Simulation summary

| Crystal | Symmetry | Theory | Remark | Heat of formation [eV atom⁻¹] | experiment |
|---|---|---|---|---|---|
| orthorhombic ordered Ga0.5Al0.5BAs2 | Pmm2, no. 25 | PBE | doubtful: it includes the strain energy of another functional's geometry | 0.45 | - |
| orthorhombic TiSi3O8 | Cmmm, no. 65 | PBEsol | - | -2.84 | - |
| tetragonal SrCeCuO4 | I4mm, no. 107 | rVV10 | doubtful: it includes the strain energy of another functional's geometry | -2.56 | - |
| VSe2 | P-3m1 | LDA | doubtful: it includes the strain energy of another functional's geometry | -0.72 | - |
| TaTiCo6 | P-6m2 | r²SCAN | - | -0.06 | - |
| orthorhombic W2O3Te3 | Cmm2, no. 35 | PBEsol | - | -0.78 | - |
| hexagonal TaNb2P3 | P-6m2, no. 187 | PBEsol | doubtful: it includes the strain energy of another functional's geometry | -1.07 | - |
| orthorhombic Ge2CN4 | Aea2, no. 41 | PBE | doubtful: it includes the strain energy of another functional's geometry | 0.17 | - |
| monoclinic SnSi6C3 | Cm, no. 8 | PW91 | doubtful: it includes the strain energy of another functional's geometry | 0.47 | - |
| Bi2S3 | R-3m | PET-OMat-S+D3(BJ) (machine-learned potential) | - | -0.47 | Bi2S3 (bismuthinite, Pnma): formation enthalpy = -143.1 kJ/mol |
| LaGa6 | P4/nbm | PBEsol | - | -0.40 | - |
| orthorhombic ordered CdS0.6Se0.2Te0.2 | Imm2, no. 44 | PET-OMat-S+D3(BJ) (machine-learned potential) | - | -0.57 | - |
| MgZrO3 | P4mm | SCAN | - | -3.11 | - |
| InB2Sb3 | P-6m2 | PBE+D3(BJ) | - | 0.58 | - |
| BiVSe4 | P-6m2 | LDA | doubtful: it includes the strain energy of another functional's geometry | -0.25 | - |
| Cd4Fe2Se3Te3 | Pm | PBE | - | -0.26 | - |
| monoclinic Au3Ag2In2Sn3 | C2/m, no. 12 | PBEsol | - | -0.02 | - |
| orthorhombic ordered Al0.5In0.5P0.25As0.5Sb0.25 | Pmm2, no. 25 | PBE+D4 | - | -0.24 | - |
| hexagonal Ga2BiCl | P-6m2, no. 187 | optB88-vdW | - | -0.41 | - |
| trigonal SnPb5Si2 | P3m1, no. 156 | PET-OMat-S (machine-learned potential) | - | 0.33 | - |
| tetragonal CeCdCuO4 | I4mm, no. 107 | LAK | doubtful: it includes the strain energy of another functional's geometry | -2.16 | - |
| orthorhombic Li2HgGeO4 | C222_1, no. 20 | SevenNet-0+D3(BJ) (machine-learned potential) | - | -1.62 | - |
| tetragonal ordered Ti0.75Zr0.25O2 | I-42m, no. 121 | MACE-MPA-0 (machine-learned potential) | - | -3.17 | - |
| tetragonal LiBGeO4 | I-4, no. 82 | SevenNet-0 (machine-learned potential) | - | -2.14 | - |